## NbScC2 in R-3m, no. 166
r²SCAN+rVV10 results
computed band-gap energy: 0.00 eV

## BaAs2 in Pc, no. 7
HSE06 results
computed Eg (direct): 0.85 eV

## Sn3Ag4Se8 in R-3m, no. 166, neutral Ag vacancy (VAg)
r²SCAN+rVV10 results
change in net magnetic moment per vacancy: 0.00 μB

## In16Sc15YS48 in P1, no. 1
HSE06+D3 results
cell volume per atom: 22.5 Å^3/atom

## MnCo5 in P-62m, (0001) surface
r2SCAN results
oxygen adsorption energy calculated with the r²SCAN functional: -0.53 eV

## V8NH2 in C2/m, (001) surface
r2SCAN results
work function Φ: 4.48 eV

## MgZnFe2Ti2P6O24 in R3, no. 146
r²SCAN+U results
net magnetization: 0.00 Bohr magnetons per atom

## Co2YGe2 in I4/mmm, no. 139, (103) slab, nonmagnetic calculation
r2SCAN results
surface formation energy: 1.49 J/m²

## 1T-chromium ditelluride in P-3m1, no. 164
r²SCAN+rVV10 results
exfoliation energy: 27.5 meV/Å²
exfoliation energy without dispersion correction: 11.42 meV/Å²

## Zn3Tl2F8 in R-3m, no. 166, (0001) slab
r²SCAN+rVV10 results
surface formation energy: 0.15 J/m²

## Sc6SbS4 in Cmcm, (130) surface
r2SCAN results
r²SCAN adsorption energy E_ads of molecularly adsorbed H2: -0.21 eV

## Be2RhNi in Fm-3m, no. 225
r2SCAN results
net magnetization: 0.00 Bohr magnetons per atom